Computed values

PBEsol on rescaled r2SCAN geometries predicts that B trapped at a vacancy in Mo (space group Im-3m) (remark: not checked against measurements) has a log10 of the vacancies per host atom needed to trap half of the B (100 °C) of -39.1, a log10 of the vacancies per host atom needed to trap half of the B (400 °C) of -22.4 and a log10 of the vacancies per host atom needed to trap half of the B (800 °C) of -14.7.